Computed values

Formula & Case & Theory & Remark & Average Born effective charge of O along the a axis [e] & ⟨Z*$_{bb}$⟩ of O [e] & Average c-axis Born charge of oxygen [e] \\
\hline
Ruddlesden-Popper-type Ca$_4$Hf$_3$O$_{10}$ & P21/c film, (001) orientation, biaxial strain of 0%, a ≤ b along the ideal Ruddlesden-Popper axes & PBEsol on r²SCAN+rVV10 geometries & not checked against measurements; the Ruddlesden-Popper cell can't hold tilts that may lower it & -2.62 & -2.62 & -2.56 \\